HSE06//r²SCAN+rVV10 gives an otherwise bare anatase TiO2(001) slab carrying 10.9 adsorbed HBr per nm² (periodic surface cell, 1.28 nm² in area) (remark: a lower structure may exist; a rebuilt layer, which a real surface needn't reach; the starting surface has a lower form) a shift of the vacuum level from the unmodified surface (against the potential deep in the slab) of 1.01 eV.
HSE06//r²SCAN+rVV10 predicts that the 4H-SiC(0001) slab whose top Si atoms each carry one H, after adsorbing 6.1 HCl per nm² (periodic surface cell, 0.98 nm² in area) (remark: a rebuilt layer, which a real surface needn't reach; on the hexagonally stacked one of this polytype's two terraces; r2SCAN+rVV10 missed its lab check on level shifts) has a shift of the vacuum level from the unmodified surface (against the potential deep in the slab) of 0.57 eV.